DFT (r2SCAN) run on a-InGaZnO (In:Ga:Zn = 1:4:1), O atom (bonded to 2 Ga and 2 Zn; 3.78 Å from the defect) at interstitial H (charge -1; as a hydroxyl; nearest metals Ga at 2.6 Å, In at 2.7 Å, In at 2.8 Å, In at 2.9 Å and Zn at 2.9 Å) (remark: not checked against measurements; a learned potential made the glass; metals trap two of the electrons, and in HSE06 such forms are almost never as stable as charge +1; includes a lasting rearrangement of the glass; without the cell's charged background, about 0.2 eV higher per unit of positive charge; with the core hole its sign may differ) finished: O 1s binding energy shift in the initial-state approximation, relative to the O mean in the pristine film = 0.20 eV, defect-induced initial-state shift in the O 1s binding energy of the same atom = -0.43 eV
HSE06 (relaxed in HSE06) run on an O vacancy holding two H in amorphous Ga-Zn oxide (Ga:Zn = 1:2), mean over sites (remark: a learned potential made the glass; not checked against measurements) finished: reaction energy (eV/H) for vacancy filling from gaseous H2, empty q = 0, filled q = 0, Fermi level pinned at the CBM, negative = favorable = 0.01 eV, reaction energy (eV/H) for vacancy filling from gaseous H2, empty q = +2, filled q = 0, Fermi level pinned at the CBM, negative = favorable = -0.45 eV
r²SCAN+rVV10 run on bare Ru(0001), C atom (bonded to O and W, and to 2 Ru of the surface) of intact adsorbed W(CO)6, coverage 0.99 per nm² (remark: at best metastable, as a reacted form is lower) finished: C-O bond distance = 1.21 Å, C-W bond distance = 2.14 Å, shortest adsorbate–surface C–Ru distance = 1.99 Å, longest C–Ru(surf) bond length = 2.60 Å, height above the topmost non-hydrogen atom of the adsorbate-free surface = 1.8 Å
r²SCAN ΔSCF on r²SCAN+rVV10 geometries run on α-cristobalite SiO2(101) with 4.9 Si-CH3 per nm², surface C atom (bonded to 3 H and Si; level with the surface's top heavy atom; one of 4 alike) (remark: its lab check passed, but had no case like this) finished: C 1s BE (vs. E_vac, one-point calibration to experiment) = 289.29 eV